Simulation summary

Within r2SCAN on r2SCAN+rVV10 geometries, a slab model of the orthorhombic Pbcn HfO2 (111) surface (free-standing, 5 cation layers) (orientation given for a 4.9 × 5.7 × 5.2 Å bulk cell, uncapped film at its equilibrium in-plane lattice constants, areas referred to the as-cut film) (remark: not checked against measurements; the film left that phase as it relaxed, and what it became depends on the search) is found to have an excess energy per surface area (mean of both faces, relative to the crystal) of 1.143 J/m², an energy relative to the bulk monoclinic (P21/c) phase of 436.0 meV per cation and a magnitude of the difference between its faces' vacuum levels of 0.01 eV.